r²SCAN+D3(BJ)-ATM predicts that an In$_2$Ag$_2$GeO$_6$(110) slab (C2/m) (film 9.4 angstroms in thickness) has an electron affinity χ of 4.02 eV. r2SCAN predicts that a Gd$_2$SCl$_4$(001) slab (C2/c) (film 6.8 angstroms in thickness) has an electron affinity χ of 3.20 eV.